Compound; Symmetry; Case; Functional; DOS within ~0.2 eV of EF [states/eV per atom]
orthorhombic PtNiSi₂ (platinum nickel silicide); No. 26; under an applied pressure of 15 GPa; GGA-PBEsol; 0.208